Computed values

Te₂SiO₆ (P2₁/c)
functional: PW91
hole mass (harmonic mean over directions): 1.886 m_e

Ta2O5 (Pmm2), -1.5% uniaxial strain along [100]
functional: DFT (PBE)
hole mass (harmonic mean over directions): 1.934 m_e
energy relative to the unstrained cell: 4.960 meV/atom
uniaxial stress, positive in tension: -7.813 GPa